First-principles data

monoclinic Cl2MnN2 [C2/m, No. 12] by r²SCAN+rVV10 -> average electron effective mass 6.60 mₑ
Sc4GaGeN [Cmcm] by r²SCAN -> mean Bader charge on scandium atoms 1.56 e, mean Bader charge on gallium atoms -2.14 e, mean Bader charge on germanium atoms -2.15 e, mean Bader charge on nitrogen atoms -1.97 e
cubic C6CdFeFr2N6 [Fm-3m, No. 225] by r²SCAN -> C–N nearest-neighbor distance 1.17 Å, Fe–C nearest-neighbor distance 1.88 Å, Cd–N nearest-neighbor distance 2.32 Å, Fr–N nearest-neighbor distance 3.81 Å
triclinic CuC10N2H8I2Cl2 [P-1, No. 2] by r²SCAN+rVV10 -> n(N 2p) per atom summed over filled states 3.4, normalized first moment of the occupied N 2p projected density of states about the VBM -5.14 eV, n(H 1s) per atom summed over filled states 0.7, normalized first moment of the occupied H 1s projected density of states about the VBM -6.39 eV, n(Cu 3d) per atom summed over filled states 9.3, normalized first moment of the occupied Cu 3d projected density of states about the VBM -2.20 eV